At the r²SCAN+rVV10 level, a freestanding (001)-oriented HfO2 thin film 6 cation layers thick, cut from the ferroelectric orthorhombic Pca2_1 phase (polar axis c, 1×2 cell, with 2 × (OH⁻ added on the positive face and H⁺ added on the negative face), doped with 2 La for Hf and 1 O vacancy per 52 Å² cell, dopants in the outermost cation layer at the polarization's positive face) (remark: not checked against measurements) shows a ΔE_sol(La) (hex. La2O3 in, monoclinic HfO2 out) of -0.850 eV per La.